Simulation summary

gallium arsenide (GaAs) (F-43m, #216), As_Ga at the Ga core of the 30° Shockley partial dislocation, Burgers vector 1/6⟨112⟩, line along ⟨110⟩, glide plane (111), core structure: glide set, with its core atoms paired along the line, one defect per 16.0 Å of line / HSE06 on r2SCAN geometries (remark: the same calculation in r2SCAN missed its lab check in Si) / dislocation binding energy of the defect with charge 0, positive if attractive 1.10 eV
SiC (P6$_{3}$mc, #186), Si-site Ti at the Si-core 30° partial (Shockley type, basal plane), 4H polytype, Burgers vector 1/3⟨1-100⟩, line along ⟨11-20⟩, glide plane (0001), core structure: glide set, with its core atoms paired along the line, one defect per 12.3 Å of line / DFT-r2SCAN (remark: this method missed its lab check in Si) / dislocation binding energy of the defect with charge 0, positive if attractive 0.63 eV
gallium nitride (GaN) (P6$_{3}$mc, #186), Si substituting for Ga at an a-type threading edge dislocation (TED), Burgers vector 1/3⟨11-20⟩, line along [0001], glide plane (1-100), core structure: 5/7 ring, one defect per 10.4 Å of line / DFT-r2SCAN (remark: this method missed its lab check in Si) / dislocation binding energy of the defect with charge +1, positive if attractive 0.91 eV
Si (Fd-3m, #227), Al_i at the core of the vacancy-type Frank partial dislocation, Burgers vector 1/3⟨111⟩, line along ⟨110⟩, fault plane (111), core structure: 5/7 ring, with every atom fourfold, one defect per 15.4 Å of line / HSE06 on r2SCAN geometries (remark: the same calculation in r2SCAN missed its lab check) / binding energy to the dislocation (positive = attractive) at a Fermi level 0.17 eV above the VBM 1.43 eV / binding energy to the dislocation (positive = attractive) at a Fermi level 0.92 eV above the VBM 2.16 eV
Al (Fm-3m, #225), Al-site Sn impurity at the 60° dislocation (b = 1/2⟨110⟩), 1/2⟨110⟩(111) slip system, dislocation line along ⟨110⟩, one defect every 8.5 Å along the dislocation / r2SCAN on PBEsol geometries (remark: this method missed its lab check) / segregation energy to the dislocation, sign chosen so that positive means attraction 0.48 eV
Mo (Im-3m, #229), substitutional In on the Mo site at the 1/2⟨111⟩ screw dislocation, Burgers vector b = 1/2⟨111⟩, ξ = ⟨111⟩, linear defect density of 1 per 8.1 Å / r2SCAN on PBEsol geometries (remark: this method missed its lab check in other metals) / segregation energy to the dislocation, sign chosen so that positive means attraction 0.62 eV
W (Im-3m), Pt on W's site at the 1/2⟨111⟩ screw dislocation, Burgers vector 1/2⟨111⟩, line along ⟨111⟩, one defect per 8.2 Å of line / DFT-PBEsol (remark: the same calculation in r2SCAN missed its lab check) / segregation energy to the dislocation, sign chosen so that positive means attraction 1.39 eV
Cu (Fm-3m, #225), Cu-site Ag impurity at the 60° dislocation (b = 1/2⟨110⟩), 1/2⟨110⟩(111) slip system, dislocation line along ⟨110⟩, one defect every 7.6 Å along the dislocation / RPBE on PBEsol geometries (remark: the same calculation in r2SCAN missed its lab check) / segregation energy to the dislocation, sign chosen so that positive means attraction 0.24 eV
Ge (Fd-3m, #227), aluminum replacing germanium at the Shockley partial of 90° character, Burgers vector 1/6⟨112⟩, line along ⟨110⟩, glide plane (111), core structure: glide set, with the double-period reconstruction, one defect per 16.1 Å of line / HSE06 on r2SCAN geometries (remark: the same calculation in r2SCAN missed its lab check in Si; an electronic state is unsure) / binding energy to the dislocation (positive = attractive) at a Fermi level 0.04 eV above the VBM 0.34 eV / binding energy to the dislocation (positive = attractive) at a Fermi level 0.61 eV above the VBM 0.34 eV
Rh (Fm-3m, #225), single Rh vacancy at the (1/2)a⟨110⟩ dislocation of 60° character, 1/2⟨110⟩(111) slip system, dislocation line along ⟨110⟩, one defect every 8.0 Å along the dislocation / RPBE on PBEsol geometries (remark: the same calculation in r2SCAN missed its lab check in other metals) / segregation energy to the dislocation, sign chosen so that positive means attraction 0.73 eV
Ru (P6$_{3}$/mmc, #194), Mg substituting for Ru at an ⟨a⟩-type edge dislocation on the prismatic plane, b = 1/3⟨11-20⟩, line direction [0001], slip plane (1-100), one defect per 8.5 Å of dislocation line / DFT-PBEsol (remark: the same calculation in r2SCAN missed its lab check in other metals) / segregation energy to the dislocation, sign chosen so that positive means attraction 1.89 eV